First-principles data

With r2SCAN, we obtain for CaAg2Au4Ga (space group R-3m) a plasma frequency of 5.77 eV, a rms Fermi velocity of 9.63 ×10⁵ m/s, a resistivity times mean free path of 14.8 ×10⁻¹⁶ Ω m², a lowest plasma frequency of 4.63 eV, a highest plasma frequency of 6.26 eV and a resistivity times mean free path along best axis of 13.0 ×10⁻¹⁶ Ω m².

With r2SCAN, we obtain for Mn5Pd4Pt (space group Pmmm) a plasma frequency of 2.65 eV, a rms Fermi velocity of 5.99 ×10⁵ m/s, a resistivity times mean free path of 45.2 ×10⁻¹⁶ Ω m², a lowest plasma frequency of 2.53 eV, a highest plasma frequency of 2.84 eV and a resistivity times mean free path along best axis of 38.6 ×10⁻¹⁶ Ω m².

With r2SCAN, we obtain for TiV2Sn (space group P42/mmc) a plasma frequency of 1.73 eV, a rms Fermi velocity of 1.83 ×10⁵ m/s, a resistivity times mean free path of 33.3 ×10⁻¹⁶ Ω m², a lowest plasma frequency of 1.62 eV, a highest plasma frequency of 1.92 eV and a resistivity times mean free path along best axis of 29.2 ×10⁻¹⁶ Ω m².

With r2SCAN, we obtain for MoPdPt (space group Pmmn) a plasma frequency of 5.43 eV, a rms Fermi velocity of 5.02 ×10⁵ m/s, a resistivity times mean free path of 9.05 ×10⁻¹⁶ Ω m², a lowest plasma frequency of 3.95 eV, a highest plasma frequency of 6.99 eV and a resistivity times mean free path along best axis of 5.74 ×10⁻¹⁶ Ω m².

With r2SCAN, we obtain for Y2Ni3AuGe4 (space group P-4m2) a plasma frequency of 4.93 eV, a rms Fermi velocity of 6.19 ×10⁵ m/s, a resistivity times mean free path of 12.9 ×10⁻¹⁶ Ω m², a lowest plasma frequency of 4.23 eV, a highest plasma frequency of 5.25 eV and a resistivity times mean free path along best axis of 11.1 ×10⁻¹⁶ Ω m².

Calculations on Ba4Mg3Al (space group P4/mmm) with r2SCAN yield a plasma frequency of 3.19 eV, a rms Fermi velocity of 4.46 ×10⁵ m/s, a resistivity times mean free path of 22.3 ×10⁻¹⁶ Ω m², a lowest plasma frequency of 2.56 eV, a highest plasma frequency of 3.46 eV and a resistivity times mean free path along best axis of 19.1 ×10⁻¹⁶ Ω m².

Calculations on CoBe2 (space group Cmcm) with r2SCAN yield a plasma frequency of 4.89 eV, a rms Fermi velocity of 5.01 ×10⁵ m/s, a resistivity times mean free path of 10.7 ×10⁻¹⁶ Ω m², a lowest plasma frequency of 3.79 eV, a highest plasma frequency of 6.40 eV and a resistivity times mean free path along best axis of 6.71 ×10⁻¹⁶ Ω m².

With r2SCAN+rVV10, we obtain for Ta4NbSe10 (space group R3m) a plasma frequency of 1.89 eV, a rms Fermi velocity of 2.61 ×10⁵ m/s, a resistivity times mean free path of 39.6 ×10⁻¹⁶ Ω m², a lowest plasma frequency of 0.67 eV, a highest plasma frequency of 2.26 eV and a resistivity times mean free path along best axis of 27.2 ×10⁻¹⁶ Ω m².

Calculations on Ti3Ni3PdAs4 (space group Pm) with r2SCAN yield a plasma frequency of 0.94 eV, a rms Fermi velocity of 1.85 ×10⁵ m/s, a resistivity times mean free path of 108 ×10⁻¹⁶ Ω m², a lowest plasma frequency of 0.75 eV, a highest plasma frequency of 1.09 eV and a resistivity times mean free path along best axis of 78.8 ×10⁻¹⁶ Ω m².

With r2SCAN, we obtain for Nb12MoSn3 (space group Pmmm) a plasma frequency of 2.67 eV, a rms Fermi velocity of 2.49 ×10⁵ m/s, a resistivity times mean free path of 18.6 ×10⁻¹⁶ Ω m², a lowest plasma frequency of 2.44 eV, a highest plasma frequency of 2.84 eV and a resistivity times mean free path along best axis of 17.5 ×10⁻¹⁶ Ω m².

Calculations on YbAuSn (space group Imm2) with r2SCAN yield a plasma frequency of 2.01 eV, a rms Fermi velocity of 2.52 ×10⁵ m/s, a resistivity times mean free path of 35.0 ×10⁻¹⁶ Ω m², a lowest plasma frequency of 1.53 eV, a highest plasma frequency of 2.35 eV and a resistivity times mean free path along best axis of 27.0 ×10⁻¹⁶ Ω m².

Calculations on FeCoIr6 (space group P4/mmm) with r2SCAN yield a plasma frequency of 4.74 eV, a rms Fermi velocity of 3.88 ×10⁵ m/s, a resistivity times mean free path of 9.46 ×10⁻¹⁶ Ω m², a lowest plasma frequency of 4.03 eV, a highest plasma frequency of 5.06 eV and a resistivity times mean free path along best axis of 8.50 ×10⁻¹⁶ Ω m².

With r2SCAN, we obtain for VNiPd (space group Pmmn) a plasma frequency of 2.83 eV, a rms Fermi velocity of 2.41 ×10⁵ m/s, a resistivity times mean free path of 16.8 ×10⁻¹⁶ Ω m², a lowest plasma frequency of 1.88 eV, a highest plasma frequency of 3.31 eV and a resistivity times mean free path along best axis of 12.8 ×10⁻¹⁶ Ω m².

With r2SCAN, we obtain for La2Pd3CuGa4 (space group P-4m2) a plasma frequency of 4.47 eV, a rms Fermi velocity of 4.78 ×10⁵ m/s, a resistivity times mean free path of 12.4 ×10⁻¹⁶ Ω m², a lowest plasma frequency of 3.31 eV, a highest plasma frequency of 4.94 eV and a resistivity times mean free path along best axis of 9.94 ×10⁻¹⁶ Ω m².

With r2SCAN, we obtain for AgZnGa6 (space group C2/m) a plasma frequency of 6.56 eV, a rms Fermi velocity of 9.88 ×10⁵ m/s, a resistivity times mean free path of 11.9 ×10⁻¹⁶ Ω m², a lowest plasma frequency of 5.63 eV, a highest plasma frequency of 7.13 eV and a resistivity times mean free path along best axis of 10.3 ×10⁻¹⁶ Ω m².

With r2SCAN, we obtain for Sc5Pd2Al4 (space group Pbam) a plasma frequency of 2.91 eV, a rms Fermi velocity of 3.17 ×10⁵ m/s, a resistivity times mean free path of 21.1 ×10⁻¹⁶ Ω m², a lowest plasma frequency of 1.64 eV, a highest plasma frequency of 4.12 eV and a resistivity times mean free path along best axis of 13.3 ×10⁻¹⁶ Ω m².

Calculations on Ca4ScS5 (space group I4/mmm) with r2SCAN yield a plasma frequency of 2.36 eV, a rms Fermi velocity of 4.90 ×10⁵ m/s, a resistivity times mean free path of 45.1 ×10⁻¹⁶ Ω m², a lowest plasma frequency of 0.82 eV, a highest plasma frequency of 2.84 eV and a resistivity times mean free path along best axis of 31.8 ×10⁻¹⁶ Ω m².

Calculations on Ca3YV4O12 (space group Pm) with r2SCAN+U yield a plasma frequency of 1.66 eV, a rms Fermi velocity of 3.50 ×10⁵ m/s, a resistivity times mean free path of 62.5 ×10⁻¹⁶ Ω m², a lowest plasma frequency of 0.01 eV, a highest plasma frequency of 2.20 eV and a resistivity times mean free path along best axis of 36.9 ×10⁻¹⁶ Ω m².

Calculations on Zr8FeGa2 (space group C2/m) with r2SCAN yield a plasma frequency of 2.27 eV, a rms Fermi velocity of 2.31 ×10⁵ m/s, a resistivity times mean free path of 23.4 ×10⁻¹⁶ Ω m², a lowest plasma frequency of 1.91 eV, a highest plasma frequency of 2.52 eV and a resistivity times mean free path along best axis of 19.2 ×10⁻¹⁶ Ω m².

With r2SCAN, we obtain for CrMnFe2N (space group P4/mmm) a plasma frequency of 3.75 eV, a rms Fermi velocity of 2.54 ×10⁵ m/s, a resistivity times mean free path of 10.6 ×10⁻¹⁶ Ω m², a lowest plasma frequency of 3.35 eV, a highest plasma frequency of 3.94 eV and a resistivity times mean free path along best axis of 9.78 ×10⁻¹⁶ Ω m².

Calculations on AgGaSn (space group Cm) with r2SCAN yield a plasma frequency of 7.20 eV, a rms Fermi velocity of 11.2 ×10⁵ m/s, a resistivity times mean free path of 11.3 ×10⁻¹⁶ Ω m², a lowest plasma frequency of 6.24 eV, a highest plasma frequency of 7.93 eV and a resistivity times mean free path along best axis of 9.98 ×10⁻¹⁶ Ω m².

Calculations on CaScZr2N4 (space group Imma) with r2SCAN yield a plasma frequency of 4.69 eV, a rms Fermi velocity of 8.10 ×10⁵ m/s, a resistivity times mean free path of 18.2 ×10⁻¹⁶ Ω m², a lowest plasma frequency of 4.46 eV, a highest plasma frequency of 4.82 eV and a resistivity times mean free path along best axis of 17.4 ×10⁻¹⁶ Ω m².

Calculations on La2RhGa12 (space group P4/nbm) with r2SCAN yield a plasma frequency of 3.30 eV, a rms Fermi velocity of 6.57 ×10⁵ m/s, a resistivity times mean free path of 31.6 ×10⁻¹⁶ Ω m², a lowest plasma frequency of 2.04 eV, a highest plasma frequency of 3.78 eV and a resistivity times mean free path along best axis of 24.3 ×10⁻¹⁶ Ω m².

With r2SCAN, we obtain for Ti4MnBi2 (space group I4/mcm) a plasma frequency of 1.67 eV, a rms Fermi velocity of 2.45 ×10⁵ m/s, a resistivity times mean free path of 46.5 ×10⁻¹⁶ Ω m², a lowest plasma frequency of 1.02 eV, a highest plasma frequency of 2.51 eV and a resistivity times mean free path along best axis of 22.2 ×10⁻¹⁶ Ω m².

Calculations on Ba2InSi (space group Amm2) with r2SCAN yield a plasma frequency of 1.80 eV, a rms Fermi velocity of 3.08 ×10⁵ m/s, a resistivity times mean free path of 52.4 ×10⁻¹⁶ Ω m², a lowest plasma frequency of 0.82 eV, a highest plasma frequency of 2.25 eV and a resistivity times mean free path along best axis of 36.0 ×10⁻¹⁶ Ω m².

With r2SCAN+rVV10, we obtain for Au2BiSb (space group R-3m) a plasma frequency of 8.60 eV, a rms Fermi velocity of 12.0 ×10⁵ m/s, a resistivity times mean free path of 8.38 ×10⁻¹⁶ Ω m², a lowest plasma frequency of 8.23 eV, a highest plasma frequency of 8.78 eV and a resistivity times mean free path along best axis of 8.18 ×10⁻¹⁶ Ω m².

Calculations on CaAgSn2 (space group Cmcm) with r2SCAN yield a plasma frequency of 4.79 eV, a rms Fermi velocity of 9.13 ×10⁵ m/s, a resistivity times mean free path of 20.4 ×10⁻¹⁶ Ω m², a lowest plasma frequency of 2.36 eV, a highest plasma frequency of 5.92 eV and a resistivity times mean free path along best axis of 13.6 ×10⁻¹⁶ Ω m².

With r2SCAN, we obtain for Nb8Ge (space group Fmmm) a plasma frequency of 3.49 eV, a rms Fermi velocity of 3.23 ×10⁵ m/s, a resistivity times mean free path of 14.0 ×10⁻¹⁶ Ω m², a lowest plasma frequency of 2.82 eV, a highest plasma frequency of 3.88 eV and a resistivity times mean free path along best axis of 11.6 ×10⁻¹⁶ Ω m².

Calculations on Ba2Zn4Sn3Ge (space group P-4m2) with r2SCAN yield a plasma frequency of 4.64 eV, a rms Fermi velocity of 8.98 ×10⁵ m/s, a resistivity times mean free path of 22.9 ×10⁻¹⁶ Ω m², a lowest plasma frequency of 2.28 eV, a highest plasma frequency of 5.45 eV and a resistivity times mean free path along best axis of 17.4 ×10⁻¹⁶ Ω m².

With r2SCAN, we obtain for Ti4RuIr3 (space group Fmmm) a plasma frequency of 5.40 eV, a rms Fermi velocity of 4.35 ×10⁵ m/s, a resistivity times mean free path of 7.90 ×10⁻¹⁶ Ω m², a lowest plasma frequency of 4.39 eV, a highest plasma frequency of 6.76 eV and a resistivity times mean free path along best axis of 5.06 ×10⁻¹⁶ Ω m².

Calculations on Ru5ZnSi4 (space group P4/mmm) with r2SCAN yield a plasma frequency of 5.22 eV, a rms Fermi velocity of 6.77 ×10⁵ m/s, a resistivity times mean free path of 13.9 ×10⁻¹⁶ Ω m², a lowest plasma frequency of 3.05 eV, a highest plasma frequency of 6.02 eV and a resistivity times mean free path along best axis of 10.6 ×10⁻¹⁶ Ω m².

With r2SCAN, we obtain for L12 uranium trialuminide a plasma frequency of 4.83 eV, a rms Fermi velocity of 5.82 ×10⁵ m/s and a resistivity times mean free path of 13.7 ×10⁻¹⁶ Ω m².